DFT results

When an In atom (bonded to 5 O and 1 H; to 5 O without the defect; 2.16 Å from the defect) at interstitial H (charge -1; as H on metal; nearest metals Zn at 1.7 Å, Zn at 1.8 Å, In at 2.2 Å, Zn at 2.5 Å and In at 3.2 Å) in amorphous InGaZnO<sub>4</sub> is calculated with r2SCAN (remark: such values missed their lab check, which had only other elements; a learned potential made the glass; usually not the lowest form at this charge), the ¹¹⁵In C_Q is 226 MHz and the EFG tensor asymmetry is 0.34.